1. wurtzite AlN [P63mc], As on Al's site, in its lowest form at each charge: r²SCAN (remark: not checked against measurements) lowest principal value of the elastic dipole tensor for q = +2, E_F = E_VBM (positive = expansive) -5.5 eV, middle principal elastic dipole moment at charge +2, Fermi level at VBM (sign convention: positive expands the crystal) -5.5 eV, largest elastic dipole eigenvalue at charge +2, Fermi energy at the valence-band maximum (positive if the lattice expands) 13.6 eV
2. 4H-SiC [P63mc], Pt on Si's site, in its lowest form at each charge: DD-r2SCAN (remark: not checked against measurements) lowest principal value of the elastic dipole tensor for q = -1, E_F = E_VBM (positive = expansive) 9.9 eV, middle principal elastic dipole moment at charge -1, Fermi level at VBM (sign convention: positive expands the crystal) 9.9 eV, largest elastic dipole eigenvalue at charge -1, Fermi energy at the valence-band maximum (positive if the lattice expands) 15.1 eV
3. c-boron arsenide, H interstitial defect, lowest-energy configuration for each charge state: DD-r2SCAN (remark: not checked against measurements) lowest principal value of the elastic dipole tensor for q = -1, E_F = E_VBM (positive = expansive) 3.6 eV, middle principal elastic dipole moment at charge -1, Fermi level at VBM (sign convention: positive expands the crystal) 3.6 eV, largest elastic dipole eigenvalue at charge -1, Fermi energy at the valence-band maximum (positive if the lattice expands) 10.8 eV
4. m-hafnium dioxide, C-for-O substitution paired with a Ti-for-Hf substitution, lowest-energy configuration for each charge state: DD-r2SCAN (remark: not checked against measurements) lowest principal value of the elastic dipole tensor for q = +4, E_F = E_VBM (positive = expansive) -3.2 eV, middle principal elastic dipole moment at charge +4, Fermi level at VBM (sign convention: positive expands the crystal) 4.3 eV, largest elastic dipole eigenvalue at charge +4, Fermi energy at the valence-band maximum (positive if the lattice expands) 10.6 eV
5. bixbyite indium sesquioxide [Ia-3], Ti-for-In substitution paired with an O interstitial, lowest-energy configuration for each charge state: DD-r2SCAN (remark: not checked against measurements) lowest principal value of the elastic dipole tensor for q = +1, E_F = E_VBM (positive = expansive) -3.1 eV, middle principal elastic dipole moment at charge +1, Fermi level at VBM (sign convention: positive expands the crystal) -0.5 eV, largest elastic dipole eigenvalue at charge +1, Fermi energy at the valence-band maximum (positive if the lattice expands) 2.1 eV
6. L12 scandium trialuminide [Pm-3m], Be-for-Sc substitution: RPBE (remark: not checked against measurements) lowest principal elastic dipole moment (positive sign: defect expands the lattice) -2.7 eV, intermediate eigenvalue of the elastic dipole tensor (positive for lattice expansion) -2.7 eV, highest principal component of the elastic dipole tensor, P_max (positive for expansion of the host) -1.6 eV
7. diamond cubic Si [Fd-3m], Sc on Si's site, in its lowest form at each charge: DD-r2SCAN lowest principal value of the elastic dipole tensor for q = +1, E_F = E_VBM (positive = expansive) -10.2 eV, middle principal elastic dipole moment at charge +1, Fermi level at VBM (sign convention: positive expands the crystal) 9.9 eV, largest elastic dipole eigenvalue at charge +1, Fermi energy at the valence-band maximum (positive if the lattice expands) 9.9 eV
8. wurtzite zinc(II) oxide [P63mc], Mn interstitial defect, lowest-energy state along the hop path: PBEsol (remark: a rival form or path lies close; the supercell may bias an open shell's anisotropy; not checked against measurements) lowest principal value of the elastic dipole tensor for q = +2, E_F = E_VBM (positive = expansive) 14.5 eV, middle principal elastic dipole moment at charge +2, Fermi level at VBM (sign convention: positive expands the crystal) 16.4 eV, largest elastic dipole eigenvalue at charge +2, Fermi energy at the valence-band maximum (positive if the lattice expands) 18.3 eV
9. β-Si3N4 [P63/m], Ge on N's site, in its lowest form at each charge: r²SCAN (remark: not checked against measurements) lowest principal value of the elastic dipole tensor for q = +1, E_F = E_VBM (positive = expansive) 4.5 eV, middle principal elastic dipole moment at charge +1, Fermi level at VBM (sign convention: positive expands the crystal) 35.9 eV, largest elastic dipole eigenvalue at charge +1, Fermi energy at the valence-band maximum (positive if the lattice expands) 35.9 eV
10. θ-tantalum mononitride [P-6m2], P-for-Ta substitution: RPBE (remark: not checked against measurements) lowest principal elastic dipole moment (positive sign: defect expands the lattice) 0.2 eV, intermediate eigenvalue of the elastic dipole tensor (positive for lattice expansion) 1.1 eV, highest principal component of the elastic dipole tensor, P_max (positive for expansion of the host) 1.5 eV
11. α-aluminium oxide [R-3c], N-for-O substitution paired with the Al vacancy, lowest-energy configuration for each charge state: HSE06 (remark: the supercell may bias an open shell's anisotropy; not checked against measurements) lowest principal value of the elastic dipole tensor for q = -3, E_F = E_VBM (positive = expansive) 2.1 eV, middle principal elastic dipole moment at charge -3, Fermi level at VBM (sign convention: positive expands the crystal) 20.5 eV, largest elastic dipole eigenvalue at charge -3, Fermi energy at the valence-band maximum (positive if the lattice expands) 22.4 eV
12. diamond (carbon), Au at a substitutional site, lowest-energy configuration for each charge state: r²SCAN (remark: the spin is unsure) lowest principal value of the elastic dipole tensor for q = +1, E_F = E_VBM (positive = expansive) 34.1 eV, middle principal elastic dipole moment at charge +1, Fermi level at VBM (sign convention: positive expands the crystal) 47.6 eV, largest elastic dipole eigenvalue at charge +1, Fermi energy at the valence-band maximum (positive if the lattice expands) 47.6 eV